Computed values

Compound, Method, Closest C(ads)–Ir(surf) contact [Å], Closest O(ads)–Ir(surf) contact [Å], C–C bond length in the adsorbate [Å], d(C–H) in the adsorbate [Å], d(C–O) in the adsorbate [Å]
CCHO on the (211) surface of iridium, rev-vdW-DF2, 2.13, 2.15, 1.44, 1.10, 1.26